Calculated properties

* monoclinic Na3 Pr2 Se6 Tm1 (No. 12): r2SCAN+rVV10 per-atom electron population of the occupied Pr(5d) states 1.8, per-atom electron population of the occupied Tm(5d) states 1.8, per-atom electron population of the occupied Se(4p) states 4.9, occupied Se 4p band centre relative to the VBM -1.53 eV
* orthorhombic In3 Sr1 (No. 63): r²SCAN per-atom electron population of the occupied In(5s) states 1.3, indium 5s band centre (filled states only, Fermi level at zero) -5.09 eV, per-atom electron population of the occupied In(5p) states 2.2, indium 5p band centre (filled states only, Fermi level at zero) -2.68 eV
* trigonal Cs1 F6 O6 Sc3 Se2 (No. 164): r²SCAN per-atom electron population of the occupied O(2p) states 4.9, occupied O 2p band centre relative to the VBM -2.16 eV, per-atom electron population of the occupied F(2p) states 5.6, occupied F 2p band centre relative to the VBM -3.53 eV
* triclinic Au1 I3 Li1 (No. 2): r2SCAN+rVV10 per-atom electron population of the occupied Au(5d) states 9.6, occupied Au 5d band centre relative to the VBM -3.35 eV, per-atom electron population of the occupied I(5p) states 5.3, occupied I 5p band centre relative to the VBM -2.05 eV
* hexagonal Nd1 Pt5 (No. 191): r²SCAN per-atom electron population of the occupied Nd(5d) states 2.0, neodymium 5d band centre (filled states only, Fermi level at zero) -3.33 eV, per-atom electron population of the occupied Pt(5d) states 8.9, platinum 5d band centre (filled states only, Fermi level at zero) -3.41 eV
* orthorhombic Ga1 Hf1 Sn1 (No. 63): r²SCAN per-atom electron population of the occupied Hf(5d) states 3.2, hafnium 5d band centre (filled states only, Fermi level at zero) -2.19 eV, per-atom electron population of the occupied Ga(4s) states 1.1, gallium 4s band centre (filled states only, Fermi level at zero) -6.61 eV, per-atom electron population of the occupied Ga(4p) states 2.3, gallium 4p band centre (filled states only, Fermi level at zero) -3.13 eV
* γ-SeO2: r2SCAN+rVV10 per-atom electron population of the occupied Se(4p) states 2.1, occupied Se 4p band centre relative to the VBM -4.77 eV, per-atom electron population of the occupied O(2p) states 4.7, occupied O 2p band centre relative to the VBM -2.53 eV
* Ac2GeI2 (P-3m1): r2SCAN+rVV10 per-atom electron population of the occupied Ac(6d) states 1.9, per-atom electron population of the occupied Ac(5f) states 0.3, occupied Ac 5f band centre relative to the VBM -1.92 eV, per-atom electron population of the occupied Ge(4s) states 1.3, occupied Ge 4s band centre relative to the VBM -6.80 eV, per-atom electron population of the occupied Ge(4p) states 3.2
* Sr3Rh2Pd2As4 (P-3m1): r²SCAN per-atom electron population of the occupied Rh(4d) states 8.4, rhodium 4d band centre (filled states only, Fermi level at zero) -2.50 eV, per-atom electron population of the occupied Pd(4d) states 9.4, palladium 4d band centre (filled states only, Fermi level at zero) -3.10 eV, per-atom electron population of the occupied As(4s) states 1.7, arsenic 4s band centre (filled states only, Fermi level at zero) -11.23 eV
* C20H12N4S2Se2 (P21/c): r2SCAN+rVV10 per-atom electron population of the occupied C(2p) states 2.7, occupied C 2p band centre relative to the VBM -5.50 eV, per-atom electron population of the occupied H(1s) states 0.6, occupied H 1s band centre relative to the VBM -6.07 eV, per-atom electron population of the occupied N(2p) states 3.5, occupied N 2p band centre relative to the VBM -4.28 eV
* rhombohedral Ag2 F3 (No. 167): r²SCAN per-atom electron population of the occupied Ag(4d) states 9.6, silver 4d band centre (filled states only, Fermi level at zero) -1.97 eV, per-atom electron population of the occupied F(2p) states 5.7, fluorine 2p band centre (filled states only, Fermi level at zero) -3.99 eV
* triclinic F8 Fe1 Sb2 (No. 2): r2SCAN+U+rVV10 per-atom electron population of the occupied F(2p) states 5.6, occupied F 2p band centre relative to the VBM -5.31 eV
* orthorhombic O6 Rb1 Ta1 W1 (No. 46): r²SCAN per-atom electron population of the occupied O(2p) states 4.9, occupied O 2p band centre relative to the VBM -2.22 eV
* orthorhombic In4 Pt4 Y3 (No. 71): r²SCAN per-atom electron population of the occupied In(5p) states 2.1, indium 5p band centre (filled states only, Fermi level at zero) -3.26 eV
* Co2ZnGa5 (P42/m): r²SCAN per-atom electron population of the occupied Co(3d) states 8.0, cobalt 3d band centre (filled states only, Fermi level at zero) -2.34 eV, per-atom electron population of the occupied Zn(3d) states 9.9, zinc 3d band centre (filled states only, Fermi level at zero) -7.88 eV, per-atom electron population of the occupied Ga(4s) states 1.2, gallium 4s band centre (filled states only, Fermi level at zero) -6.73 eV
* monoclinic Au2 Hg1 Te2 (No. 12): r2SCAN+rVV10 per-atom electron population of the occupied Hg(5d) states 9.9, occupied Hg 5d band centre relative to the VBM -7.22 eV, per-atom electron population of the occupied Au(5d) states 9.7, occupied Au 5d band centre relative to the VBM -3.64 eV, per-atom electron population of the occupied Te(5s) states 1.9, occupied Te 5s band centre relative to the VBM -11.50 eV
* monoclinic Mn1 Nb1 Se4 V1 (No. 8): r²SCAN per-atom electron population of the occupied Se(4p) states 4.6, selenium 4p band centre (filled states only, Fermi level at zero) -3.98 eV
* monoclinic La1 Na1 O6 Sb1 Sc1 (No. 7): r²SCAN per-atom electron population of the occupied La(5d) states 1.1, occupied La 5d band centre relative to the VBM -2.20 eV, per-atom electron population of the occupied La(4f) states 0.2, occupied La 4f band centre relative to the VBM -1.34 eV, per-atom electron population of the occupied Sc(3d) states 1.2, occupied Sc 3d band centre relative to the VBM -2.34 eV
* SrAuSbTe3 (P21/m): r2SCAN+rVV10 per-atom electron population of the occupied Au(5d) states 9.8, occupied Au 5d band centre relative to the VBM -4.18 eV, per-atom electron population of the occupied Sb(5s) states 2.0, occupied Sb 5s band centre relative to the VBM -9.03 eV, per-atom electron population of the occupied Sb(5p) states 2.6, per-atom electron population of the occupied Te(5s) states 1.9
* SrMg30NiO32 (P4/mmm): r2SCAN+U per-atom electron population of the occupied Ni(3d) states 8.2, occupied Ni 3d band centre relative to the VBM -2.69 eV, per-atom electron population of the occupied O(2p) states 5.5, occupied O 2p band centre relative to the VBM -2.73 eV
* VCrNi6 (Amm2): r²SCAN per-atom electron population of the occupied V(3d) states 3.9, vanadium 3d band centre (filled states only, Fermi level at zero) -2.61 eV, per-atom electron population of the occupied Cr(3d) states 5.1, chromium 3d band centre (filled states only, Fermi level at zero) -2.20 eV, per-atom electron population of the occupied Ni(3d) states 8.8, nickel 3d band centre (filled states only, Fermi level at zero) -2.29 eV
* tetragonal Au4 La1 Sc1 (No. 123): r²SCAN per-atom electron population of the occupied Au(5d) states 9.6, gold 5d band centre (filled states only, Fermi level at zero) -4.79 eV
* rhombohedral Eu2 I6 Pb1 (No. 166): r2SCAN+rVV10 per-atom electron population of the occupied Pb(6s) states 2.0, occupied Pb 6s band centre relative to the VBM -9.03 eV, per-atom electron population of the occupied Pb(6p) states 1.6, per-atom electron population of the occupied Eu(5d) states 1.3, per-atom electron population of the occupied Eu(4f) states 7.0, occupied Eu 4f band centre relative to the VBM -0.13 eV
* tetragonal Cu2 Nb1 Se4 (No. 111): r2SCAN+rVV10 per-atom electron population of the occupied Cu(3d) states 9.6, copper 3d band centre (filled states only, Fermi level at zero) -2.49 eV, per-atom electron population of the occupied Nb(4d) states 4.1, per-atom electron population of the occupied Se(4p) states 4.5, selenium 4p band centre (filled states only, Fermi level at zero) -2.71 eV